Calculated properties

Calculations on SnPbC$_2$Si$_{12}$ in R3m, #160 with DFT-PBE yield an enthalpy of mixing ΔH$_{mix}$ from the R3m end members SnCSi$_6$ and PbCSi$_6$ of 0.282 meV atom⁻¹.